HSE run on CdHfF6 [Fm-3m] finished: formation enthalpy = -3.37 eV/atom
r²SCAN run on Ag2Mg2TeO6 [C2/m, #12] finished: formation enthalpy = -1.59 eV/atom
r²SCAN run on Ba2InBS5 [Cm, #8] finished: formation enthalpy = -1.46 eV/atom
r²SCAN run on Nb2VC2 [Immm, #71] finished: formation enthalpy = -0.56 eV/atom
HSEsol run on rosiaite-type lead metaantimonate finished: formation enthalpy = -1.46 eV/atom
GGA-PBE run on RhPd8Pb [P4/m, #83] finished: formation enthalpy = -0.07 eV/atom
r2SCAN+U run on Cs7Ni2Cl11 [C2/m, #12] finished: formation enthalpy = -1.88 eV/atom
GGA-PBE run on LaYN2 [R-3m, #166] finished: formation enthalpy = -1.45 eV/atom
r2SCAN+rVV10 run on Rb2ScSbSe4 [P2/m, #10] finished: formation enthalpy = -1.32 eV/atom
PBE+U run on NiMn(PO4)F [C2/c, #15] finished: formation enthalpy = -2.30 eV/atom
GGA-PBE run on ScSi3 [Pm-3m, #221] finished: formation enthalpy = -0.20 eV/atom
r²SCAN run on YPt2Be2 [Fddd] finished: formation enthalpy = -0.92 eV/atom